{"formula": "AlCrSbO6", "sg": "P42nm", "xc": "r2SCAN+U and HSE06", "ε_inf": 5.00, "ε0 − ε∞": 13.0, "index of refraction": 2.24, "Δn": 0.064, "R (below Eg)": 0.146, "electronic contribution to the polarizability [Å³ per formula unit]": 12.2}
{"formula": "yttrium bismuth vanadium oxide YBi3V4O16", "sg": "C222, #21", "xc": "r²SCAN", "ε_inf": 4.99, "ε0 − ε∞": 28.6, "index of refraction": 2.23, "Δn": 0.292, "R (below Eg)": 0.145, "electronic contribution to the polarizability [Å³ per formula unit]": 46.0}